DFT (r2SCAN) predicts that ZrAl2 (P6222) has a density of states within about 0.2 eV of the Fermi level of 0.994 states/eV per atom.

hybrid DFT (HSE06) predicts that Nb10Mo (C2/m) (at 2 GPa) has a volume of 17.4 Å³/atom.

DFT (r2SCAN) predicts that Ag2Pt2Ga (Immm) (using the Mg2Pt2Ga cell parameters) has a density of states within about 0.2 eV of the Fermi level of 0.235 states/eV per atom.

BEEF-vdW predicts that UCu2P2O10 (C2/m) (+3% biaxial strain in the (010) plane) has a largest spin moment on one atom of 0.614 μB.